CuPt-ordered In₂PAs, (11-20) surface, 6.3 Å thick by revPBE (remark: doubtful: it includes the strain energy of another functional's geometry) → surface formation energy 0.44 J/m2
beta-Si₃N₄, (0001) surface, 7.3 Å thick by PET-OMAD-S+D3(BJ) (machine-learned potential) → surface formation energy 3.21 J/m2; vs experimental value: Si3N4 (phase not stated): mean surface energy 1.8 J/m² (powder, clean, not oxidised)
Zn₃S₂Se (P3m1, #156), (11-20) surface, 7.7 Å thick by PBE+D3(BJ) (remark: doubtful: it includes the strain energy of another functional's geometry) → surface formation energy 0.60 J/m2
CoCu (P-6m2, #187), (11-20) surface, 8.6 Å thick by PBE (remark: doubtful: it includes the strain energy of another functional's geometry) → surface formation energy 2.39 J/m2
Cd₂SSe (P3m1, #156), (11-20) surface, 4.2 Å thick by PBEsol → surface formation energy 0.30 J/m2
Fe₂PtNi₉ (P-3m1, #164), (0001) surface, 12.4 Å thick by PET-OMat-S (machine-learned potential) → surface formation energy 2.20 J/m2
Cr₂In (I4/mmm, #139), (100) surface, 9.0 Å thick by LDA (remark: doubtful: it includes the strain energy of another functional's geometry) → surface formation energy 2.11 J/m2
WC-type MoC, (11-20) surface, 7.3 Å thick by PBEsol (remark: doubtful: it includes the strain energy of another functional's geometry) → surface formation energy 3.68 J/m2